Calculated properties

1. AsPO$_2$F$_6$ [P-1, No. 2], under 4 GPa pressure: HSE06+D3(BJ) (remark: without LO-TO splitting) ω$_{max}$(Γ) 1234 cm⁻¹